{"formula": "glassy InGaZnO4", "case": "O atom (bonded to 1 In and 2 Ga; 2.45 Å from the defect) at interstitial H (charge -1; as a hydroxyl; nearest metals In at 2.6 Å, Zn at 2.6 Å, Ga at 2.7 Å, Ga at 2.8 Å and In at 3.0 Å)", "xc": "LAK on r2SCAN geometries", "remark": "such values missed their lab check; a learned potential made the glass; metals trap two of the electrons, and in HSE06 such forms are almost never as stable as charge +1; includes a lasting rearrangement of the glass", "¹⁷O QCC (C_Q) [MHz]": 5.63}